Computed values

We ran DFT-PBE on W5GeSi9 (space group Fmm2) (-2.4% uniaxial strain along [010]) and found that its first-shell W bond distance (max.) is 2.684 Å and its average transverse strain is 0.353 %.
We ran PBE+D3(BJ) on monoclinic Re₂WTiTe₈ (space group Pm) (at 1 GPa) and found that its first-shell W bond distance (max.) is 2.888 Å and its (V − V0)/V0 is -1.926 %.
We ran PBE+D3(BJ) on monoclinic NbWMo₂S₈ (space group Cm) (-2.4% uniaxial strain along [010]) and found that its first-shell W bond distance (max.) is 2.401 Å and its average transverse strain is 0.474 %.
We ran PBE+D3(BJ) on monoclinic ordered WSe₀.₂₅S₁.₇₅ (space group Cm) (-3.6% biaxial strain in the (100) plane) and found that its first-shell W bond distance (max.) is 2.512 Å and its strain perpendicular to the (100) plane is 1.281 %.
When monoclinic ordered Ta₀.₅Nb₀.₅W (space group P2/m) (+1% biaxial strain in the (001) plane) is calculated with DFT-PBEsol, the first-shell W bond distance (max.) is 2.814 Å and the strain perpendicular to the (001) plane is -1.011 %.
We ran r2SCAN+D3(BJ) on orthorhombic Nb₂WMoS₈ (space group Pmm2) (+2% biaxial strain in the (010) plane) and found that its first-shell W bond distance (max.) is 2.435 Å and its strain perpendicular to the (010) plane is -0.479 %.
We ran DFT-PBEsol on orthorhombic W₂MoO₉ (space group Cmmm) (+3% biaxial strain in the (010) plane) and found that its first-shell W bond distance (max.) is 1.955 Å and its strain perpendicular to the (010) plane is -0.935 %.
We ran DFT-PBE on orthorhombic NbWO₄ (space group Cmmm) (-1.2% biaxial strain in the (001) plane) and found that its first-shell W bond distance (max.) is 2.048 Å and its strain perpendicular to the (001) plane is 1.068 %.